Calculated properties

Crystal	Space group	System	Functional	Result	expt.
strontium calcium oxide (SrCaO₂)	#166	-	DFT (r2SCAN)	density 4.30 g/cm³; energy above competing phases 28 meV/atom; cohesive energy 5.46 eV/atom	-
BiAsO₄	#141	-	DFT (r2SCAN)	density 6.76 g/cm³; energy above competing phases 17 meV/atom; cohesive energy 4.17 eV/atom	BiAsO4 (monoclinic, P21/c): density = 7.14 g/cm³ (298 K)
YbGeTe₂	#227	-	r2SCAN+rVV10	density 7.19 g/cm³; cohesive energy 3.69 eV/atom	-
uranium aluminum silicide (UAl₃Si)	#65	-	DFT (r2SCAN)	density 6.40 g/cm³; energy above competing phases 38 meV/atom; states at Fermi level 0.60 per eV per atom	-
Nd₃CuAl₅ intermetallic	#10	treated as non-magnetic	DFT (r2SCAN)	density 5.16 g/cm³; states at Fermi level 0.487 per eV per atom	-
potassium vanadium oxide (KVO₃)	#57	-	DFT (r2SCAN)	density 2.93 g/cm³; energy above competing phases -19 meV/atom; cohesive energy 5.35 eV/atom	density = 2.848 g/cm³ (orthorhombic, calculated from measured cell, X-ray density)
barium titanium tin oxide (Ba₃Ti₂SnO₉)	#164	-	r2SCAN+rVV10	density 6.53 g/cm³; energy above competing phases 3 meV/atom; cohesive energy 6.22 eV/atom	-
CaIn2O2Cl4	C2/m	-	vdW-DF-cx	density 3.72 g/cm³; energy above competing phases 57 meV/atom	-
LaPtAgSn₂ intermetallic	#129	-	DFT (PBEsol)	density 9.84 g/cm³; states at Fermi level 0.38 per eV per atom	-
ThRuGa2	Cmcm	-	DFT (r2SCAN)	density 10.11 g/cm³; cohesive energy 5.08 eV/atom; states at Fermi level 0.47 per eV per atom	-
dysprosium zirconium sulfide (Dy₂ZrS₅)	#62	-	DFT (r2SCAN)	density 5.90 g/cm³; energy above competing phases -10 meV/atom	-
thorium cobalt phosphide (ThCoP)	#194	-	DFT (r2SCAN)	density 9.90 g/cm³; energy above competing phases 53 meV/atom; cohesive energy 5.79 eV/atom; states at Fermi level 0.73 per eV per atom	-
Ge3Si2Te5	Cm	-	r2SCAN+D4	density 5.58 g/cm³	-
MgPdSn intermetallic	#62	-	DFT (r2SCAN)	density 7.05 g/cm³; energy above competing phases 31 meV/atom; cohesive energy 3.54 eV/atom; states at Fermi level 0.23 per eV per atom	-
CsAcTe2	Fm-3m	-	r2SCAN+rVV10	density 6.92 g/cm³; energy above competing phases 264 meV/atom; cohesive energy 3.92 eV/atom	-
Tl₃SbO₃	#7	-	r2SCAN+rVV10	density 8.26 g/cm³; cohesive energy 3.64 eV/atom	-
potassium molybdenum oxide (K₂MoO₄)	#70	-	DFT (PBEsol)	density 2.94 g/cm³	K2MoO4 (monoclinic, C2/m): density = 3.105 g/cm³ (X-ray powder diffraction)
calcium lutetium copper silicide (CaLu₂Cu₃Si₃)	#187	-	DFT (r2SCAN)	density 6.73 g/cm³; energy above competing phases 1 meV/atom; cohesive energy 4.65 eV/atom; states at Fermi level 0.31 per eV per atom	-
LiLu₂CCl₂	#164	-	DFT (r2SCAN)	density 7.03 g/cm³; energy above competing phases 28 meV/atom; cohesive energy 4.96 eV/atom; states at Fermi level 0.23 per eV per atom	-
calcium aluminum silicide (CaAlSi)	#194	-	DFT (r2SCAN)	density 2.38 g/cm³; energy above competing phases -6 meV/atom; cohesive energy 3.90 eV/atom; states at Fermi level 0.43 per eV per atom	-
Sc₂CCl₂	#166	-	optB86b-vdW	density 3.21 g/cm³; energy above competing phases -44 meV/atom	-
CaY₂Pd₂ intermetallic	#12	-	DFT (r2SCAN)	density 5.58 g/cm³; energy above competing phases 52 meV/atom; cohesive energy 4.39 eV/atom; states at Fermi level 0.75 per eV per atom	-
LuMo2CN2	P63/mmc	-	DFT (r2SCAN)	density 10.31 g/cm³; energy above competing phases 122 meV/atom; cohesive energy 6.30 eV/atom; states at Fermi level 0.23 per eV per atom	-
PbSbO2I	I4mm	-	rev-vdW-DF2	density 7.53 g/cm³; energy above competing phases 58 meV/atom	-